Simulation summary

With transition-state theory on ωB97M-V//r2SCAN+rVV10 with a CCSD(T) cluster correction, we obtain for the reaction O-SiH2(NEt2)* → O-SiH2(NHEt)* + CH2=CH2 (alkene elimination; following O-H* + SiH2(NEt2)2 → O-SiH2(NEt2)* + HNEt2; the grafted Si is bonded to one O of the surface) on OH-terminated amorphous SiO₂ (4.1 OH/nm²) (1.45 nm² cell) (remark: not checked against measurements; one patch of a glass that a learned potential made) a log10 of the rate constant of crossing the barrier in s⁻¹ (100 °C) of -16.3, a log10 of the rate constant of crossing the barrier in s⁻¹ (200 °C) of -10.1, a log10 of the rate constant of crossing the barrier in s⁻¹ (300 °C) of -6.0 and a log10 of the rate constant of crossing the barrier in s⁻¹ (400 °C) of -3.1.
With transition-state theory on r2SCAN+rVV10, we obtain for the etch step (*Si)SiF3 + *Ge-F → *Si + *Ge + SiF4(g) (SiF4 leaving, with a neighbour's F; once the site has reacted with 2 F2) on Si0.5Ge0.5(100)-(2×1), with one F on each dimer atom (at a site where one Si atom starts bonded to F at 1.56, F at 1.59, F at 1.60, Si at 2.34 Å, 1.22 nm² cell) (remark: this method missed its lab check on barriers; one random arrangement of the alloy) a log10 of the rate constant of crossing the barrier in s⁻¹ (25 °C) of -0.1, a log10 of the rate constant of crossing the barrier in s⁻¹ (250 °C) of 5.6 and a log10 of the rate constant of crossing the barrier in s⁻¹ (600 °C) of 8.6.
With transition-state theory on HSE06-D3(BJ)//r2SCAN+rVV10, we obtain for the etch step (*Si)(*SiH)2Si(OH) + H2O(g) + H2O(g) → (*Si)(*SiH)Si(OH)2 + *SiH2 + H2O(g) (H2O breaking the Si-Si chain bond, with a second H2O as the proton's relay) on Si(110) surface with each topmost Si atom bonded to one H atom (1.25 nm² cell) (remark: r2SCAN+rVV10 missed its lab check on barriers; a lower path may exist) a log10 of the rate constant of crossing the barrier in s⁻¹ (from the adsorbed state, 25 °C) of -28.2, a log10 of the rate constant of crossing the barrier in s⁻¹ (from the adsorbed state, 250 °C) of -11.5 and a log10 of the rate constant of crossing the barrier in s⁻¹ (from the adsorbed state, 600 °C) of -2.6.
Calculations on the reaction N-H* + HfCl4 → N-HfCl3* + HCl (first ligand exchange) on amorphous Si3N4 with 4.3 NH2 and 4.3 NH per nm² (1.16 nm² cell) with transition-state theory on rev-vdW-DF2//r2SCAN+rVV10 (remark: r2SCAN+rVV10 missed its lab check on barriers; a lower path may exist; its edge-sharing tetrahedra may be unusually reactive; one patch of a glass that a learned potential made; the products lie above the transition state) yield a log10 of the rate constant of crossing the barrier in s⁻¹ (from the adsorbed state, 100 °C) of -0.5, a log10 of the rate constant of crossing the barrier in s⁻¹ (from the adsorbed state, 200 °C) of 2.5, a log10 of the rate constant of crossing the barrier in s⁻¹ (from the adsorbed state, 300 °C) of 4.4 and a log10 of the rate constant of crossing the barrier in s⁻¹ (from the adsorbed state, 400 °C) of 5.8.